First-principles data

Q: What does r2SCAN meta-GGA give for a fluorine-for-oxygen substitution in a sheet of Tl2O (1/12 substitution) (remark: doubtful)?
A: The total spin magnetic moment of the cell is 0.482 Bohr magnetons and the highest spin magnetic moment among all atomic sites is 0.003 Bohr magnetons.

Task: estimate the r2SCAN+D3(BJ) result for a neutral bismuth-on-sulfur antisite defect in demicheleite-(I) (BiSI) (Pnma, orthorhombic) (24 atoms per supercell).
Answer: total spin magnetic moment of the cell 0.999 Bohr magnetons and highest spin magnetic moment among all atomic sites 0.179 Bohr magnetons

Q: What does PBEsol+D3 give for a neutral vacancy on the silicon sublattice in rhombohedral ZnSiO3 (R32, rhombohedral) (40 atoms per supercell) (remark: doubtful: the moment doesn't fit the electron count, so bands are partly filled on this k-mesh)?
A: The total spin magnetic moment of the cell is 1.873 Bohr magnetons and the highest spin magnetic moment among all atomic sites is 0.278 Bohr magnetons.

Task: estimate the r2SCAN+rVV10 result for a carbon-for-nitrogen substitution (site 4 of 4) in monoclinic Ge2HfN4 (Cc, monoclinic) (1/16 substitution).
Answer: total spin magnetic moment of the cell 1 Bohr magnetons and highest spin magnetic moment among all atomic sites 0.387 Bohr magnetons

Task: estimate the r2SCAN meta-GGA result for a neutral Sb vacancy (next to 2 Cd, 6 Na and 1 Sr) in Na2SrCdSb2 (Pmc21) (24-atom cell) (remark: doubtful).
Answer: total spin magnetic moment of the cell 0.333 Bohr magnetons and highest spin magnetic moment among all atomic sites 0.029 Bohr magnetons

Q: What does DFT-LDA give for a neutral Si vacancy (site 2 of 2) in GeSi3O8 (Cmmm) (24-atom cell) (remark: doubtful: the moment doesn't fit the electron count, so bands are partly filled on this k-mesh)?
A: The total spin magnetic moment of the cell is 3.079 Bohr magnetons and the highest spin magnetic moment among all atomic sites is 0.430 Bohr magnetons.

Q: What does DFT (PBEsol) give for a neutral vacancy on the hafnium sublattice in tetragonal ordered Hf0.5Zr0.5O2 (P-4m2, tetragonal) (24 atoms per supercell)?
A: The total spin magnetic moment of the cell is 4 Bohr magnetons and the highest spin magnetic moment among all atomic sites is 0.756 Bohr magnetons.

Task: estimate the RPBE result for a chlorine-for-tellurium substitution (site 2 of 6) in a sheet of BiSb3Te6 (1/12 substitution) (remark: doubtful).
Answer: total spin magnetic moment of the cell 0.019 Bohr magnetons and highest spin magnetic moment among all atomic sites 0.002 Bohr magnetons

Task: estimate the DFT (PBE) result for a neutral vacancy on the antimony sublattice (site 2 of 4) in monoclinic GaAl5P2Sb4 (Cm, monoclinic) (36 atoms per supercell) (remark: doubtful).
Answer: total spin magnetic moment of the cell 0.248 Bohr magnetons and highest spin magnetic moment among all atomic sites 0.059 Bohr magnetons

Task: estimate the PBE0 result for a neutral native molybdenum interstitial in hexagonal ordered W0.5Mo0.5S2 (P-6m2, hexagonal) (-3% biaxial strain in the (0001) plane, 24-atom supercell) (remark: doubtful).
Answer: total spin magnetic moment of the cell 0.499 Bohr magnetons and highest spin magnetic moment among all atomic sites 0.065 Bohr magnetons

Task: estimate the DFT (PBEsol) result for a vanadium-for-tin substitution in cubic BaSnO3 (Pm-3m, cubic) (doped with 14.3% vanadium).
Answer: total spin magnetic moment of the cell 0.926 Bohr magnetons and highest spin magnetic moment among all atomic sites 0.878 Bohr magnetons

Q: What does DFT (PBE) give for a neutral vacancy on the titanium sublattice in cubic TiO2 (Fd-3m, cubic) (24 atoms per supercell)?
A: The total spin magnetic moment of the cell is 4.001 Bohr magnetons and the highest spin magnetic moment among all atomic sites is 0.678 Bohr magnetons.